Within r²SCAN, Hf4 Mg1 N5 (I4/m, #87) is found to have an a-axis lattice constant of 7.112 angstrom and a unit-cell edge length c of 4.483 angstrom.

Within GGA-PBEsol, Hf_{Ir} in Ca5 Ir3 O12 (P-62m, #189) (1 out of 6) is found to have a N(E) within ~0.4 eV of EF of 0.548 states/eV per atom.

Within r²SCAN, the S5 Sc5 Se1(100) surface (C2/m, #12) (slab thickness = 5.5 Å) is found to have a N(E) within ~0.2 eV of EF of 0.379 states/eV per atom.

the Al1 H6 Li1 Rb2(110) surface (Fm-3m, #225) (slab thickness = 5.6 Å) was studied in r²SCAN, where its E_vac − E_VBM equals 4.2 eV.

Within DFT-LDA, Fe2 Ga3 Pt1 U3 (P-6, #174) is found to have a N(E) within ~0.4 eV of EF of 1.682 states/eV per atom, a near-EF spin polarization of 21.24 % and a largest atomic spin magnetic moment of 0.659 Bohr magnetons.

the Rb1 Se2 Ti1(001) surface (C2/c, #15) (slab thickness = 8.3 Å) was studied in GAM, where its electron affinity (EA) equals 3.8 eV.

V_{Sn}⁰ in Cs2 Sb2 Sn1 (C2/c, #15) (30-atom supercell, referenced to the pure elements) was studied in DFT-LDA (remark: doubtful: it includes the strain energy of another functional's geometry), where its defect formation energy equals 2.3 eV.

the As2 Ca6 Ni1(10-10) surface (P-62m, #189) (slab thickness = 13.6 Å) was studied in GGA-PBEsol, where its γ_surf equals 0.5 J/m^2.

Within ωB97X, V_{Cr}⁰ (site 4 of 4) in Cr3 K1 S5 (C2/m, #12) (36-site supercell) (remark: not the ground state; doubtful: a reported test of magnetic order or of stability may not show what is said of it) is found to have a largest atomic spin magnetic moment of 3.019 Bohr magnetons.

Within DFT-LDA, Al1 Co2 Ni1 (I-4m2, #119) is found to have an average volume per atom of 11 Å³ per atom.

Mn_{Cr} in Cr1 Mo1 Nb6 (I4/mmm, #139) (1 out of 4) was studied in HSE, where its energy of substitution equals 0.2 eV.

Within r2SCAN+SOC, AgAl (R-3m) is found to have a N(E) within ~0.4 eV of EF of 0.256 states/eV per atom.

Within AM05, C_{N} (next to 1 In, 3 Sc and 2 Y) in In1 N6 Sc4 Y1 (Pm, #6) (1 out of 12) (remark: doubtful) is found to have a net μ_spin per cell of 0.244 Bohr magnetons and a largest atomic spin magnetic moment of 0.054 Bohr magnetons.

Within GGA-PBEsol, Sn3Si11C2 (P3m1) is found to have a stiffness matrix element C33 of 207.0 GPa, a stiffness matrix element C44 of 40.88 GPa, a ν_VRH of 0.285 and a Vickers hardness (empirical model) of 6.673 GPa.

V_{O}⁰ (site 1 of 4) in Nb1 O8 Ti2 W1 (Cmm2, #35) (24-atom supercell, referenced to the pure elements) was studied in HSE (remark: doubtful: it includes the strain energy of another functional's geometry), where its defect formation energy equals 5.6 eV.

the Ge1 Ni1 Zr1(100) surface (Pnma, #62) (slab thickness = 9.8 Å) was studied in GGA-PBEsol, where its theoretical band gap equals 0.0 eV.

Within GGA-PBEsol, a slab model of the (001) surface of C1 Si1 Ti3 (thickness ≈ 12 Å, indices referred to the ordered cell, Ta substituted for the outermost Ti) is found to have a WF of 4.3 eV.

Within GGA-PBEsol, the Ni4 Sb2 Y1(100) surface (P4₂/mnm, #136) (slab thickness = 7.4 Å) is found to have a N(E) within ~0.2 eV of EF of 1.259 states/eV per atom.

GdNi2Al5 (C2/m) was studied in SevenNet-l3i5 (machine-learned potential), where its average volume per atom equals 17 Å³ per atom.

Within GGA-PBEsol, V_{Sb}⁰ in As1 Ca1 Mg2 Sb1 (P3m1, #156) (45-atom supercell, referenced to the pure elements) (remark: doubtful) is found to have a defect formation energy of 2.8 eV.

Within r2SCAN+D3(BJ), a freestanding sheet of Se10 Sn3 Ti2 (C2/m, #12) (2 layers thick) (remark: doubtful: the cells may differ in a second way, such as a distortion that only some of them made, so their differences needn't come from the stated change) is found to have a N(E) within ~0.2 eV of EF of 0.177 states/eV per atom.

Within r²SCAN, Ag1 Ge1 P3 Si1 (Cm, #8) is found to have a N(E) within ~0.4 eV of EF of 0.097 states/eV per atom.

Within r²SCAN, V_{Sb}⁰ in Au2 In1 Sb1 (Pm, #6) (32-site supercell) is found to have a mean outward NN displacement Δr around the defect of 0.009 angstrom and a max. displacement of host atoms of 0.253 angstrom.

Mo substituting for Sb (3-fold site) in Sb2AsS2 (C2/m) (1 in 12) was studied in HISS, where its theoretical largest spacing between adjacent energy levels near the Fermi level equals 0.809 eV, its theoretical HOMO-LUMO gap equals 0.809 eV, its net μ_spin per cell equals 3 Bohr magnetons and its largest atomic spin magnetic moment equals 2.185 Bohr magnetons.

the Al2 As1 In1 P2(10-10) surface (P6₃mc, #186) (slab thickness = 3.5 Å) was studied in HSE, where its E_vac − E_VBM equals 5.5 eV.

the Mn1 Sb2(001) surface (Pa-3, #205) (slab thickness = 12.9 Å) was studied in BEEF-vdW (remark: doubtful: it includes the strain energy of another functional's geometry), where its γ_surf equals 0.5 J/m^2.

Within PBEsol+U+SOC, Cl1 O1 Pu1 (P4/nmm, #129) is found to have a largest atomic spin magnetic moment of 4.682 Bohr magnetons and a largest orbital moment magnitude on any atom of 3.665 Bohr magnetons.

Within HSE, Vac_{V}⁰ in F7 Na2 Ni1 V1 (Imma, #74) (44-site supercell) (remark: not the ground state; doubtful: two programs disagree under PBEsol) is found to have a net μ_spin per cell of 11 Bohr magnetons.

Within GGA-PBEsol, a neutral Na interstitial in Rb2NaVF6 (Fm-3m) (30-atom cell, from the pure elements) is found to have a defect formation energy of 0.7 eV.

Within MACE-MPA-0 (machine-learned potential), Gd_{Th} in B4 Rh4 Th1 (P4₂/nmc, #137) (1 out of 4) is found to have an energy of substitution of 0.2 eV.

Within r²SCAN, Cs2AgCuBrCl5 (Fmm2) is found to have a ρ of 4.092 g/cm3, a mean nearest-neighbour distance of 2.578 angstrom, an a-axis lattice constant of 10.37 angstrom, a unit-cell parameter b of 10.82 angstrom, a unit-cell edge length c of 10.05 angstrom and a nearest-neighbor distance averaged over Br atoms of 2.434 angstrom.

Cd_{Sn} (6-fold site) in O4 Sn3 (P2₁/c, #14) (1 out of 12) was studied in r2SCAN+rVV10, where its energy of substitution equals 3.7 eV.